Within DFT (r2SCAN), an H atom (neighbours Zn at 1.69 Å (which has 3 O), Zn at 1.70 Å (2 O); nearest O at 2.85 and 2.89 Å) at an O vacancy holding two H (charge 0; as two H on metals; the missing O was bonded to 1 Ga and 2 Zn; nearest metals Zn at 1.5 Å, Zn at 2.7 Å, Zn at 2.8 Å, Zn at 3.5 Å and Ga at 3.5 Å) in amorphous InGaZnO4 (remark: such values missed their lab check, which had only other elements; a learned potential made the glass; the structure isn't a minimum in HSE06; includes a lasting rearrangement of the glass) is found to have an electric quadrupole coupling constant C_Q of the ²H nucleus of 0.084 MHz and an EFG tensor asymmetry of 0.01.